Task: estimate the rev-vdW-DF2 on r²SCAN+rVV10 geometries result for individual Mn atom on a free-standing 1H-WSe₂ membrane with a defect cut from its upper face by removing one W and three Se atoms bonded to it (remark: not checked against measurements; leaving the opening costs more).
Answer: barrier to pass through the sheet from where it lands (from above) 0.14 eV and barrier to pass through the sheet from where it lands (from below) 0.01 eV

Task: estimate the HSE06 ΔSCF on r²SCAN geometries result for a substitutional As impurity paired with a substitutional B impurity in diamond (carbon) (charge 0, atom: As with 3 C at 1.77 Å and 1 B at 1.78 Å, part of the defect) (remark: such values missed their lab check).
Answer: core-level As 3d binding-energy shift (relative to As on C's site at charge +1) -1.87 eV

Q: What does transition-state theory on optB88-vdW//r²SCAN+rVV10 give for tricarbonyl(trimethylenemethane)ruthenium adsorbed on a full inhibitor layer of aniline (bound by aniline → C6H6N* + ½ H2; 1.9 per nm²) on bare Ru(0001) slab (A = 1.57 nm² per cell) (remark: not checked against measurements; with estimated vibrations)?
A: The Arrhenius activation energy of molecular desorption (250 °C) is 3.21 eV, the log10 of the rate constant of molecular desorption in s⁻¹ (150 °C) is -20.1, the log10 of the rate constant of molecular desorption in s⁻¹ (250 °C) is -12.7 and the log10 of the rate constant of molecular desorption in s⁻¹ (350 °C) is -7.8.

Task: estimate the ωB97M-V//ωB97X-D3(BJ) result for the electron-impact fragmentation of ReF₆ gas into the cation ReF₅⁺ and the atomic anion F⁻ (remark: not checked against measurements).
Answer: thermochemical threshold energy at 0 K 10.93 eV

Task: estimate the rev-vdW-DF2 result for the elementary step *MoOF₄ + *SiH₃ → *MoOF₃ + *SiH₃F on the Mo(110) surface (remark: this method missed its lab check).
Answer: activation barrier from the separately adsorbed reactants 0.44 eV

Task: estimate the r2SCAN meta-GGA result for In_Ga at the (112̄0) prismatic stacking fault in hexagonal gallium mononitride in P6₃mc, #186 (fault vector 1/2[11̄01], defect charge q = 0).
Answer: Bader charge of In (on the site nearest the fault plane) 1.56 e, distance from In to its nearest atom (on the site nearest the fault plane) 2.069 Å, Bader charge of In (far from the fault) 1.58 e, distance from In to its nearest atom (far from the fault) 2.107 Å and relaxation volume (far from the fault) 7.6 Å³

Task: estimate the r²SCAN+rVV10 result for a freestanding (100)-oriented tetragonal HfO₂ (P42/nmc) thin film with a thickness of 8 cation layers (indexed with a = 3.6 Å, b = 3.6 Å, c = 5.2 Å, (1×2) surface cell, unpassivated) (remark: not checked against measurements; it may have no barrier to the lower form; only metastable).
Answer: mean bond length in cation layer 7 (counted from the face with the higher vacuum level) 2.131 Å and mean bond length in cation layer 8 (counted from the face with the higher vacuum level) 2.112 Å

Q: What does RPBE//r²SCAN+rVV10 give for the reaction Sc* + 3 F* + PMe3(g) → Sc vacancy + ScF3(PMe3)(g) at a top Sc atom (originally bonded to 5 F) on ScF₃(100) surface at its five-coordinated site (surface area of 1.62 nm² per cell) (remark: not checked against measurements; the vacancy's form may be peculiar to r2SCAN+rVV10)?
A: The overall reaction energy per atom removed is 3.57 eV.